Compound	Case	Theory	Remark	Shift in N 1s binding energy relative to N bonded to 2 C and Mo in the gas-phase Mo(NMe2)4 molecule [eV]
amorphous HfO2 surface at a coverage of 6.7 OH per nm²	N atom (bonded to 2 C and Mo; one of 2 alike) of intact adsorbed Mo(NMe2)4, coverage 0.84 × 10¹⁴ cm⁻²	HSE06 ΔSCF on r²SCAN+rVV10 geometries	not checked against measurements; one small patch, and a learned potential made the glass; a lower magnetic state wasn't used; at best metastable, as a reacted form is lower	-0.59